Mo(NMe2)4 adsorbed on amorphous SiO2 with 2.1 OSiMe3 and 2.1 OH per nm², non-dissociative adsorption, θ = 0.69 nm⁻² by r²SCAN+rVV10 (remark: one small patch, and a learned potential made the glass; the surface is metastable, as it has a lower form) => shortest nonbonded N···H distance between adsorbate N and surface H 2.39 Å